{"formula": "beta-Si3N4", "case": "point defect v_N, 3-coordinate N site, mean N–Si bond length 1.74 Å, spin-only moments 1 μB (charge 0) and 0 μB (charge -1), charge 0 in a higher-lying local minimum", "xc": "DD-r²SCAN", "generalised configuration coordinate offset ΔQ between the 0 and -1 charge states [amu^½ Å]": 1.70, "largest atomic displacement between the 0 and -1 charge states [angstrom]": 0.24}
{"formula": "α-Al2O3", "sg": "R-3c", "case": "point defect Hf_Al, N↑ − N↓ equivalent to 0 μB at q = +1 and 1 μB at q = 0", "xc": "DD-r²SCAN", "generalised configuration coordinate offset ΔQ between the +1 and 0 charge states [amu^½ Å]": 1.15, "largest atomic displacement between the +1 and 0 charge states [angstrom]": 0.09}
{"formula": "hexagonal GaN", "case": "point defect Nb_Ga, N↑ − N↓ equivalent to 0 μB at q = +2 and 1 μB at q = +1", "xc": "r2SCAN", "generalised configuration coordinate offset ΔQ between the +2 and +1 charge states [amu^½ Å]": 1.39, "largest atomic displacement between the +2 and +1 charge states [angstrom]": 0.10}
{"formula": "beta-Ga2O3", "case": "point defect W_Ga, 6-fold O-coordinated Ga site, mean distance 2.00 Å, total magnetic moment 2 μB for q = +1 and 3 μB for q = 0", "xc": "HISS", "generalised configuration coordinate offset ΔQ between the +1 and 0 charge states [amu^½ Å]": 1.50, "largest atomic displacement between the +1 and 0 charge states [angstrom]": 0.11}